First-principles data

When LuOs2Si2 (I4/mmm) (averaged over orientations, single crystal with fully diffuse surfaces) is calculated with r2SCAN + a Boltzmann size-effect model (remark: not checked against measurements; its bulk resistivity comes from a calculation that missed its lab check), the thin-film resistivity at 295 K and 5 nm thickness is 32.0 μΩ-cm, the thin-film resistivity at 295 K and 10 nm thickness is 25.9 μΩ-cm, the thin-film resistivity at 295 K and 20 nm thickness is 22.8 μΩ-cm and the thin-film resistivity at 295 K and 50 nm thickness is 21.1 μΩ-cm. We ran r2SCAN + a Boltzmann size-effect model on CsCl-type NiAl (single-crystalline, (111) top surface, I ∥ [101̄], specularity parameter p = 0 at all surfaces) (remark: not checked against measurements; its bulk resistivity comes from a calculation that missed its lab check) and found that its thin-film resistivity at 295 K and 5 nm thickness is 13.8 μΩ-cm, its thin-film resistivity at 295 K and 10 nm thickness is 9.67 μΩ-cm and its thin-film resistivity at 295 K and 20 nm thickness is 7.50 μΩ-cm. We ran r2SCAN + a Boltzmann size-effect model on B27-TiB (single-crystalline, (110) top surface, in-plane current with I ⟂ [001], specularity parameter p = 0 at all surfaces) (remark: not checked against measurements; its bulk resistivity comes from a calculation that missed its lab check) and found that its thin-film resistivity at 295 K and 5 nm thickness is 41.8 μΩ-cm, its thin-film resistivity at 295 K and 10 nm thickness is 32.1 μΩ-cm and its thin-film resistivity at 295 K and 20 nm thickness is 27.0 μΩ-cm. When Pt2Mo-type VNi₂ (#71) (single-crystalline, (011) top surface, I ∥ [100], specularity parameter p = 0 at all surfaces) is calculated with r2SCAN + a Boltzmann size-effect model (remark: not checked against measurements; its bulk resistivity comes from a calculation that missed its lab check), the thin-film resistivity at 295 K and 5 nm thickness is 13.3 μΩ-cm, the thin-film resistivity at 295 K and 10 nm thickness is 11.2 μΩ-cm and the thin-film resistivity at 295 K and 20 nm thickness is 10.1 μΩ-cm. When P1 Pd5 Zn1 (#123) (single-crystalline, (110) top surface, I ∥ [11̄0], specularity parameter p = 0 at all surfaces) is calculated with r2SCAN + a Boltzmann size-effect model (remark: not checked against measurements; its bulk resistivity comes from a calculation that missed its lab check), the thin-film resistivity at 295 K and 5 nm thickness is 36.2 μΩ-cm, the thin-film resistivity at 295 K and 10 nm thickness is 24.7 μΩ-cm and the thin-film resistivity at 295 K and 20 nm thickness is 18.6 μΩ-cm. When Al1 Au1 (#11) (grain-boundary-free, perfectly rough surfaces (p = 0), orientationally averaged) is calculated with r2SCAN+SOC + a Boltzmann size-effect model (remark: not checked against measurements; its bulk resistivity comes from a calculation that missed its lab check), the thin-film resistivity at 295 K and 5 nm thickness is 31.7 μΩ-cm, the thin-film resistivity at 295 K and 10 nm thickness is 23.8 μΩ-cm, the thin-film resistivity at 295 K and 20 nm thickness is 19.6 μΩ-cm and the thin-film resistivity at 295 K and 50 nm thickness is 17.1 μΩ-cm. When θ-CuGa2 (P4/mmm) ((110) top surface, current in that plane and perpendicular to [1-10], single crystal with fully diffuse surfaces) is calculated with r2SCAN + a Boltzmann size-effect model (remark: not checked against measurements; its bulk resistivity comes from a calculation that missed its lab check), the thin-film resistivity at 295 K and 5 nm thickness is 19.9 μΩ-cm, the thin-film resistivity at 295 K and 10 nm thickness is 15.1 μΩ-cm and the thin-film resistivity at 295 K and 20 nm thickness is 12.3 μΩ-cm. We ran r2SCAN + a Boltzmann size-effect model on hexagonal MgB₂ (single-crystalline, (112̄0) top surface, I ∥ [0001], specularity parameter p = 0 at all surfaces) (remark: not checked against measurements; its bulk resistivity comes from a calculation that missed its lab check) and found that its thin-film resistivity at 295 K and 5 nm thickness is 16.3 μΩ-cm, its thin-film resistivity at 295 K and 10 nm thickness is 11.6 μΩ-cm and its thin-film resistivity at 295 K and 20 nm thickness is 8.87 μΩ-cm. We ran r2SCAN + a Boltzmann size-effect model on AuGa2 (Fm-3m) ((001) top surface, current in that plane and perpendicular to [110], single crystal with fully diffuse surfaces) (remark: not checked against measurements; its bulk resistivity comes from a calculation that missed its lab check) and found that its thin-film resistivity at 295 K and 5 nm thickness is 19.7 μΩ-cm, its thin-film resistivity at 295 K and 10 nm thickness is 15.4 μΩ-cm and its thin-film resistivity at 295 K and 20 nm thickness is 12.8 μΩ-cm. We ran r2SCAN+SOC + a Boltzmann size-effect model on W (grain-boundary-free, perfectly rough surfaces (p = 0), orientationally averaged) and found that its thin-film resistivity at 295 K and 5 nm thickness is 14.9 μΩ-cm, its thin-film resistivity at 295 K and 10 nm thickness is 10.4 μΩ-cm, its thin-film resistivity at 295 K and 20 nm thickness is 7.88 μΩ-cm and its thin-film resistivity at 295 K and 50 nm thickness is 6.31 μΩ-cm. When NiAs-type CuSn (grain-boundary-free, perfectly rough surfaces (p = 0), orientationally averaged) is calculated with PBEsol + a Boltzmann size-effect model (remark: not checked against measurements; its bulk resistivity comes from a calculation that missed its lab check), the thin-film resistivity at 295 K and 5 nm thickness is 13.6 μΩ-cm, the thin-film resistivity at 295 K and 10 nm thickness is 9.72 μΩ-cm, the thin-film resistivity at 295 K and 20 nm thickness is 7.57 μΩ-cm and the thin-film resistivity at 295 K and 50 nm thickness is 6.22 μΩ-cm. When Ti5Si3 (P63/mcm) ((10-11) top surface, current along [-12-10], single crystal with fully diffuse surfaces) is calculated with r2SCAN + a Boltzmann size-effect model (remark: not checked against measurements; its bulk resistivity comes from a calculation that missed its lab check), the thin-film resistivity at 295 K and 5 nm thickness is 85.6 μΩ-cm, the thin-film resistivity at 295 K and 10 nm thickness is 72.7 μΩ-cm and the thin-film resistivity at 295 K and 20 nm thickness is 66.4 μΩ-cm.